Simulation summary

## tetragonal zinc orthotitanate
QSGW with the vertex results
vertex-corrected QSGW band gap: 5.36 eV
E_g^dir (QSGW + vertex): 5.36 eV
measured: Zn2TiO4 (cubic inverse spinel, Fd-3m): optical gap = 3.56 eV (direct Tauc plot, phase assigned within multiphase powder, diffuse reflectance Tauc plot), optical gap = 3.44 eV (direct Tauc plot, phase assigned within multiphase powder, diffuse reflectance Tauc plot)

## MgTiB2O6 (R-3, #148)
r²SCAN+U, Reuss's bound at 300 K results
bulk modulus at 300 K (Reuss average, r2SCAN+U): 143.8 GPa

## CsGeBi (1 0 0) surface (C2221, #20)
r2SCAN meta-GGA results
E_surf: 0.15 J m-2

## Al3Ga4Mg (P4/mmm, #123)
r2SCAN meta-GGA results
net magnetic moment μ: 0.00 Bohr magnetons per atom

## YCaB3O7 (Cmm2, #35)
r2SCAN meta-GGA results
modulus of elasticity in shear: 122 GPa
Young's modulus E: 303 GPa

## ZrHf2GeO8 (I-42m, #121)
r²SCAN, of the electrons alone, at long wavelengths results
birefringence: 0.072
n: 2.147

## O2NbF6 (1 0 3) surface (Immm, #71)
r²SCAN+rVV10 results
IP: 10.22 eV

## magnesium aluminate spinel (1 0 0) surface
r2SCAN meta-GGA results
IP: 6.53 eV

## Ti2MgBi2PbO9 (P1, #1)
HSE06 hybrid DFT results
ΔE_f: -2.18 eV atom⁻¹

## sodium cuprate(III) (NaCuO2) (Cmcm, #63), temperature: 300
r²SCAN+U results
largest principal value of the r2SCAN+U BTE lattice thermal conductivity tensor at 300 K: 33.82 W m-1 K-1
average lattice thermal conductivity of the isotopically pure crystal at 300 K (BTE, r2SCAN+U): 15.14 W m-1 K-1
four-phonon contribution to the total scattering rate of heat-carrying phonons at 300 K (BTE, r2SCAN+U): 13.0 %
MFP above which phonons contribute half of κ_L at 300 K from the Boltzmann transport equation with r²SCAN+U: 17.5 nm
lattice thermal conductivity along the a axis at 300 K from the Boltzmann transport equation with r2SCAN+U: 33.82 W m-1 K-1
lattice thermal conductivity along the b axis at 300 K (BTE, r2SCAN+U): 4.88 W m-1 K-1

## Fe7Si6 (R-3)
r2SCAN meta-GGA results
modulus of elasticity in shear: 153 GPa
Young's modulus E: 387 GPa

## Sc3SiN2 (P63/mmc, #194)
Meep, on r²SCAN results
wire-grid polarizer extinction ratio at 365 nm: 17.9 dB
pass-axis transmittance of the wire grid at 365 nm: 64 %

## Y5BaP4 (P-3m1, #164)
r²SCAN+rVV10 results
mean atomic volume: 27.6 Å^3/atom

## Bi8Sn2AuRh9Zr6Hf4 (P-4, #81), temperature: 300
r2SCAN meta-GGA results
κ_L along c at 300 K (r2SCAN-BTE): 6.48 W m-1 K-1

## Ta4CoSi (I422)
r2SCAN meta-GGA results
modulus of elasticity in shear: 114 GPa
Young's modulus E: 292 GPa

## HfSc3N4 (Pm-3m, #221), spin-orbit: if heavy
the Boltzmann equation for a metal (r²SCAN, scaled by Ziman's formula, with PBEsol's spin-orbit correction) results
Ziman resistivity ρ_e-ph at T = 77 K: 0.61 μΩ·cm

## Mo2CF2 (P-3m1)
HSE06 hybrid DFT results
computed direct gap E_g^dir: 2.14 eV

## SnMgSb2 (I-42d, #122), temperature: 900, bands: hse06, carriers: electrons, doping: 19
strained cells' levels (r²SCAN, without spin-orbit coupling) results
CBM deformation potential E_def: 4.6 eV

## V2PdSe6 (C2/m, #12)
anisotropic Eliashberg theory in r²SCAN results
anisotropic Eliashberg T_c (r2SCAN, with any spin-orbit correction): 2.6 K

## In2CdMg (I4/mmm, #139)
G₀W₀@r²SCAN results
τ_e at 2 eV (G₀W₀): 12.1 fs
electron inelastic mean free path λ at 2 eV in the G0W0 approximation: 18.0 nm
electron inelastic mean free path λ at 5 eV in the G0W0 approximation: 3.9 nm
G0W0 quasiparticle lifetime of holes 2 eV below the Fermi level: 8.5 fs
inelastic scattering length of holes at 2 eV in the G0W0 approximation: 11.6 nm

## Bi2Pb3Pd (I4/mcm, #140)
optB86b-vdW results
mean atomic volume: 28.6 Å^3/atom

## Fe4V2GeSi (R-3m, #166)
r2SCAN meta-GGA results
modulus of elasticity in shear: 117 GPa
Young's modulus E: 291 GPa

## Li2PbSiTe4 (I-42m)
HSE06 hybrid DFT results
computed band-gap energy: 1.43 eV

## CsW2NO2F14 (P-1, #2)
HSE06 hybrid DFT results
computed band-gap energy: 6.00 eV

## NbSiAs (P4/nmm, #129)
r2SCAN meta-GGA results
bulk modulus B_0: 160 GPa

## TaAlN2 (10-11) surface (P63/mmc, #194)
r2SCAN meta-GGA results
E_surf: 2.59 J m-2

## rubidium auride (RbAu) (Fm-3m, #225)
r²SCAN+rVV10 results
ΔE_f: -0.15 eV atom⁻¹

## CuCaTeF (P4/nmm, #129)
r2SCAN meta-GGA results
bulk modulus B_0: 63 GPa

## Si7S4 (I-42m)
r2SCAN meta-GGA results
bulk modulus B_0: 47 GPa

## nitrogen trifluoride (NF3) (P213, #198)
HSE06 hybrid DFT results
computed band-gap energy: 9.31 eV

## Ca3ReN3 (Cmcm)
r2SCAN meta-GGA results
ΔE_f: -1.00 eV atom⁻¹

## Mg3GeTe (R3m, #160)
HSE06 hybrid DFT results
computed direct gap E_g^dir: 1.69 eV